Computed values

| Compound | Case | Functional | Remark | (0/-1) charge transition level above the VBM of 4H-SiC [eV] |
|---|---|---|---|---|
| C dangling bond (backed by three C, a C on a Si site of the top layer) with added O near the interface of SiO2 on the polar faces of 4H-SiC (model 4) | depth 1.1 Å in the 4H-SiC, SiO₂ on Si-face (0001), interface 1 | TASK | one site in one model; a lower structure may be missing; the defect moves or rebonds away from this site; its depth differs with its charge; the same calculation in HSE06 missed its lab check | 1.35 |